DFT results

DFT (r2SCAN) gives ScPdGa (Pnma, no. 62) a ΔHf of -0.89 eV atom⁻¹.
DFT (r2SCAN) predicts that Cs2Th(BO3)2 (R-3m) has an electron effective mass for density of states calculations of 1.2 m_0, a CB effective density of states at 300 K of 3.2e+19 cm⁻³, a gap to the next-higher conduction band of 0.00 eV, an effective mass of a hole (m*h) of 3.1 m_0, a hole density-of-states effective mass of 4.8 m_0 and a Nv at 300 K of 2.6e+20 cm⁻³.
r²SCAN+rVV10 gives La₇MnCl₁₂ (R3̄, no. 148) a minimum lanthanum–manganese bond distance d_min of 2.74 angstrom and a minimum lanthanum–chlorine bond distance d_min of 2.84 angstrom.
DFT (r2SCAN) predicts that D024 TiPt₃ has an ε1 at 633 nm of 20 and an imaginary permittivity ε″ at 633 nm of 40.